## tungstic oxide [Im-3], conduction-band electrons
HSE06 + SOC results
maximum power factor divided by relaxation time at 300 K with a Seebeck coefficient magnitude of at least 100 μV/K: 12 ×10¹⁰ W/(m K² s)

## In3GeO6 [Cmc2_1], conduction-band electrons
HSE06 + SOC results
maximum PF/τ at 300 K: 0.018 ×10¹⁰ W/(m K² s)
maximum PF/τ at 600 K: 0.11 ×10¹⁰ W/(m K² s)
maximum PF/τ at 900 K: 0.24 ×10¹⁰ W/(m K² s)

## silicon(IV) oxide [R-3], conduction-band electrons
HSE06 + SOC results
maximum PF/τ at 300 K: 3.3 ×10¹⁰ W/(m K² s)
maximum PF/τ at 600 K: 9.2 ×10¹⁰ W/(m K² s)
maximum PF/τ at 900 K: 17 ×10¹⁰ W/(m K² s)

## Ga5As3S3 [Pmm2], conduction-band electrons
r²SCAN + SOC results
maximum PF/τ at 300 K: 3.8 ×10¹⁰ W/(m K² s)
maximum PF/τ at 600 K: 12 ×10¹⁰ W/(m K² s)
maximum PF/τ at 900 K: 28 ×10¹⁰ W/(m K² s)

## ZnZrNb2O8 [P2], holes
r²SCAN + SOC results
maximum PF/τ at 300 K: 15 ×10¹⁰ W/(m K² s)
maximum PF/τ at 600 K: 23 ×10¹⁰ W/(m K² s)
maximum PF/τ at 900 K: 25 ×10¹⁰ W/(m K² s)

## half-Heusler ThRhSb, valence-band holes
r²SCAN + SOC results
remark: The undoped crystal's own electrons and holes change the coefficient by 10 μV/K or more up to 10¹⁹ per cm³ at 900 K, and the second set's often at heavier doping and lower temperature too. Those values hang on the gap, and on giving electrons and holes the same relaxation time. HSE06 gives these bands a gap of 1.15 eV
maximum power factor divided by relaxation time at 300 K with a Seebeck coefficient magnitude of at least 100 μV/K: 29 ×10¹⁰ W/(m K² s)

## SrGe3S4 [Pm], electrons
HSE06 + SOC results
maximum PF/τ at 300 K: 5.1 ×10¹⁰ W/(m K² s)
maximum PF/τ at 600 K: 10 ×10¹⁰ W/(m K² s)
maximum PF/τ at 900 K: 15 ×10¹⁰ W/(m K² s)

## Mg2CdZnS4 [I-42m], valence-band holes
r²SCAN + SOC results
maximum PF/τ at 300 K: 22 ×10¹⁰ W/(m K² s)
maximum PF/τ at 600 K: 56 ×10¹⁰ W/(m K² s)
maximum PF/τ at 900 K: 80 ×10¹⁰ W/(m K² s)

## BiRuTe [P2_1/c], valence-band holes
r²SCAN + SOC results
remark: The undoped crystal's own electrons and holes change the coefficient by 10 μV/K or more up to 10¹⁹ per cm³ at 600 K and up to 10²⁰ at 900 K, and the second set's often at heavier doping and lower temperature too. Those values, of which some even have their sign reversed, hang on the gap, and on giving electrons and holes the same relaxation time. r2SCAN usually makes a gap too narrow. HSE06 gives these bands a gap of 0.76 eV
maximum power factor divided by relaxation time at 300 K with a Seebeck coefficient magnitude of at least 100 μV/K: 8.9 ×10¹⁰ W/(m K² s)

## tetradymite Bi2Te2S, conduction-band electrons
r²SCAN + SOC results
remark: The undoped crystal's own electrons and holes change the coefficient by 10 μV/K or more up to 10¹⁸ per cm³ at 300 K, up to 10¹⁹ at 600 K and up to 10¹⁹ at 900 K, and the second set's often at heavier doping and lower temperature too. Those values hang on the gap, and on giving electrons and holes the same relaxation time. r2SCAN usually makes a gap too narrow. HSE06 gives these bands a gap of 0.18 eV
maximum power factor divided by relaxation time at 600 K with a Seebeck coefficient magnitude of at least 100 μV/K: 7.6 ×10¹⁰ W/(m K² s)
maximum power factor divided by relaxation time at 900 K with a Seebeck coefficient magnitude of at least 100 μV/K: 13 ×10¹⁰ W/(m K² s)

## Cu2Al2TeSe3 [C2], conduction-band electrons
HSE06 + SOC results
maximum PF/τ at 300 K: 1.7 ×10¹⁰ W/(m K² s)
maximum PF/τ at 600 K: 4.5 ×10¹⁰ W/(m K² s)
maximum PF/τ at 900 K: 14 ×10¹⁰ W/(m K² s)

## Bi2PdO4 [P4/ncc], conduction-band electrons
r²SCAN + SOC results
remark: The undoped crystal's own electrons and holes change the coefficient by 10 μV/K or more up to 10¹⁹ per cm³ at 300 K, up to 10²⁰ at 600 K and up to 10²⁰ at 900 K, and the second set's often at heavier doping and lower temperature too. Those values, of which some even have their sign reversed, hang on the gap, and on giving electrons and holes the same relaxation time. r2SCAN usually makes a gap too narrow. HSE06 gives these bands a gap of 1.43 eV
maximum PF/τ at 300 K: 6.7 ×10¹⁰ W/(m K² s)
maximum PF/τ at 600 K: 19 ×10¹⁰ W/(m K² s)
maximum PF/τ at 900 K: 30 ×10¹⁰ W/(m K² s)